DFT results

Task: estimate the HSE06 hybrid DFT result for N on O's site next to Si on Hf's site in monoclinic HfO2 in P21/c (charge 0, spin 1/2, on the O site with 4 Hf at a mean 2.20 Å, about C1 symmetry, nucleus: Hf with 6 O at 2.01 to 2.30 Å and 1 N at 2.38 Å, 2.38 Å from the atom with the most spin) (remark: this charge is never the stable one; the isotropic part lacks core polarization).
Answer: ¹⁷⁷Hf HFC principal value Aii (lowest in magnitude) -1.86 MHz, ¹⁷⁷Hf HFC principal value Aii (second largest in magnitude) -4.59 MHz and hafnium-177 hyperfine interaction tensor eigenvalue farthest from zero -5.26 MHz